Computed values

Task: estimate the r2SCAN result for Ca5Ag (Pnma, No. 62).
Answer: mean Bader basin volume (Ca) 30.8 Å³ and mean Bader basin volume (Ag) 71.6 Å³

Task: estimate the r2SCAN result for Fe5Cu (Cmmm, No. 65).
Answer: mean Bader charge (Fe) 0.07 e and mean Bader charge (Cu) -0.35 e

Task: estimate the r2SCAN result for the 121Sb Mössbauer spectrum of CaIrSb (Pnma, No. 62).
Answer: isomer shift against InSb (Sb) 2.04 mm/s, quadrupole coupling (Sb) -5.05 mm/s, field gradient Vzz (Sb) 11.5 ×10²¹ V/m² and field gradient's asymmetry (Sb) 0.00

Q: What does r2SCAN shifted to the HSE06 gap give for Rb2Zn3RuF12 (R-3m)?
A: The refractive index at long wavelengths is 1.51, the electronic permittivity is 2.27, the refractive index at 589 nm is 1.53, the birefringence at long wavelengths is 0.002, the birefringence at 589 nm is 0.007 and the onset of direct absorption at 1 per μm is 2.64 eV.

Q: What does r2SCAN give for ordered Ba0.5Sr0.5Al2 (F-43m, No. 216)?
A: The electrons per atom (filled shells, Ba 5p) is 5.9, the band centre from the Fermi level (filled shells, Ba 5p) is -13.55 eV, the electrons per atom (filled shells, Al 3p) is 2.5 and the band centre from the Fermi level (filled shells, Al 3p) is -2.38 eV.

Task: estimate the r2SCAN result for SrMgAg (Pnma, No. 62).
Answer: quadrupole coupling size (Mg) 1.68 MHz, highest NQR line (Mg) 0.480 MHz, field gradient Vzz (Ag) 6.62 ×10²¹ V/m² and field gradient's asymmetry (Ag) 0.94

Q: What does r2SCAN+rVV10 give for Y3Te2S (P-3m1, No. 164)?
A: The permittivity at 633 nm (ε1) is -2.1 and the permittivity at 633 nm (ε2) is 4.8.

Task: estimate the r2SCAN+rVV10 result for C13H20ClGaN2O2 (P-1).
Answer: energy above hull 148 meV/atom, cohesive energy 4.55 eV/atom and density 1.63 g/cm³

Q: What does r2SCAN give for Ba2AsF7 (C2/c, No. 15)?
A: The gap slope with pressure is 113 meV/GPa, the theoretical gap slope with log volume is -2.03 eV, the theoretical least direct gap slope with log volume is -1.76 eV and the hydrostatic bulk modulus is 17.9 GPa.

Task: estimate the r2SCAN result for YRhGa4 (Pmma, No. 51).
Answer: states at the Fermi level per eV per atom of its element (Y 4d) 0.64, states at the Fermi level per eV per atom of its element (Rh 4d) 0.30, states at the Fermi level per eV per atom of its element (Ga 4s) 0.060 and states at the Fermi level per eV per atom of its element (Ga 4p) 0.17

Q: What does r2SCAN give for Ti3PN (Cmcm, No. 63)?
A: The permittivity at 633 nm (ε1) is -2.2 and the permittivity at 633 nm (ε2) is 23.

Q: What does r2SCAN+U give for Sr2MoO4 (Pbca, No. 61)?
A: The largest spin moment within a sphere is 1.01 μB, the mean spin splitting in the top 1 eV of filled states is 0.015 eV, the mean spin splitting in the bottom 1 eV of empty states is 0.026 eV and the best other order less best altermagnet is -0.3 meV per magnetic atom.

Q: What does r2SCAN+U+rVV10 give for C8H18N2O12Se2V2 (P-1)?
A: The hole density of states mass is 14 m_e, the effective density of valence states at 300 K is 1.3e+21 per cm³ and the distance to the next valence band of its spin is 1.42 eV.

Q: What does r2SCAN give for MnAl2Se2S2 (C2, No. 5)?
A: The mean Bader basin volume (Mn) is 14.8 Å³, the mean Bader basin volume (Al) is 5.7 Å³, the mean Bader basin volume (Se) is 36.4 Å³ and the mean Bader basin volume (S) is 32.6 Å³.

Q: What does r2SCAN shifted to the HSE06 gap give for KGdCuO3 (C2/m)?
A: The refractive index at 589 nm (at 3° from c) is 1.85, the refractive index at 589 nm (nearly perpendicular to the bc plane) is 2.03 and the refractive index at 589 nm (along b) is 2.62.

Q: What does r2SCAN+rVV10 give for K2PtCl4 (P4/mmm, No. 123)?
A: The mean Bader charge (K) is 0.86 e, the mean Bader charge (Pt) is 0.56 e and the mean Bader charge (Cl) is -0.57 e.